Calculated properties

We ran r2SCAN with HSE06 band edges on antimony replacing germanium in SrAl2GeO6 [C2/c, monoclinic] (in the growth regime where the defect forms most readily) and found that its formation energy with Fermi level in mid gap is 1.38 eV.
When promethium replacing barium in Ba5V3O12F apatite (4f position, fractional coordinates 1/3, 2/3, 0.0, growth conditions that best promote this defect) is calculated with r2SCAN with HSE06 band edges (remark: further charges may be stable), the formation energy with Fermi level in mid gap is -0.67 eV.